First-principles data

optB88-vdW//rev-vdW-DF2 predicts that the step SiCl4* → SiCl3* + Cl* on Si-precovered CsCl-type RuSi(110) (Ru/Si termination, 14.4 Si nm⁻²) (0.97 nm² surface supercell) (remark: the same calculation in rev-vdW-DF2 missed its lab check on clean surfaces' barriers; the surface itself rearranges; DFT didn't follow the whole path) has a transition-state energy relative to the separately adsorbed products of 1.70 eV.
rev-vdW-DF2 predicts that the elementary step N2H4* → NH2NH* + H* on F-covered Mo(321) with 10.8 preadsorbed F atoms per nm² (1.11 nm² surface supercell) (remark: this method missed its lab check on clean surfaces' barriers) has a transition-state energy relative to the separately adsorbed products of 1.17 eV and a coverage-induced shift of the transition-state energy from its clean-surface value, both relative to the gas phase of 0.71 eV.
RPBE//rev-vdW-DF2 gives SiH2Cl2(ads) → SiH2Cl(ads) + Cl(ads) over Cp-precovered (1.9 per nm²) Ni/Si-terminated NiSi(111) (1.54 nm² surface supercell) (remark: getting through the layer probably has a higher barrier; only an estimate, as no saddle converged) a transition-state energy relative to the separately adsorbed products of 1.60 eV and a transition-state energy relative to the gas-phase reactant of 0.43 eV.
RPBE//rev-vdW-DF2 predicts that Cl loss from SiH2Cl2* to form SiH2Cl* and Cl* on the Si-terminated (112) facet of tetragonal-phase WSi2 already carrying 14.5 Si adatoms per nm² (1.24 nm² surface supercell) (remark: the surface itself rearranges; the layer rearranges into a lower form than its reference; the search may have missed a lower arrangement of the layer) has a transition-state energy relative to the separately adsorbed products of 1.83 eV.
r2SCAN+rVV10//rev-vdW-DF2 gives the reaction SiH3CH3* → CH3* + SiH3* on Si-terminated PtSi(011) (axes b < a < c) precovered with 5.1 F per nm² (1.58 nm² surface supercell) (remark: the same calculation in rev-vdW-DF2 missed its lab check on clean surfaces' barriers; the surface itself rearranges; the layer rearranges into a higher form than its reference, and a lower one may exist) a transition-state energy relative to the separately adsorbed products of 2.23 eV.
rev-vdW-DF2 gives dissociation of adsorbed NiCl2 into NiCl* and Cl* on Ni-terminated δ-Ni2Si(100) (lattice parameters b < a < c) bearing 5.7 I atoms per nm² (1.05 nm² surface supercell) (remark: this method missed its lab check on clean surfaces' barriers; the barrier may be too low, as DFT didn't follow the whole path) a transition-state energy relative to the separately adsorbed products of 1.10 eV, a transition-state energy relative to the gas-phase reactant of -2.79 eV and a coverage-induced shift of the transition-state energy from its clean-surface value, both relative to the gas phase of 0.88 eV.
rev-vdW-DF2 gives Si3H8(ads) → SiH3SiHSiH3(ads) + H(ads) over Cp-precovered (1.9 per nm²) Co/Si-terminated CoSi(100) (1.56 nm² surface supercell) (remark: this method missed its lab check on clean surfaces' barriers) a transition-state energy relative to the separately adsorbed products of 0.80 eV and a transition-state energy relative to the gas-phase reactant of -2.80 eV.
r2SCAN+rVV10//rev-vdW-DF2 predicts that HCOOH* dissociation to COOH* + H* on C2H5/Ru(10-15) with 5.9 C2H5 species/nm² (1.35 nm² surface supercell) (remark: the same calculation in rev-vdW-DF2 missed its lab check on clean surfaces' barriers; the layer rearranges into a lower form than its reference; the layer rearranges into a higher form than its reference, and a lower one may exist; the layer has a lower arrangement that the search missed; the search may have missed a lower arrangement of the layer) has a transition-state energy relative to the separately adsorbed products of 1.44 eV.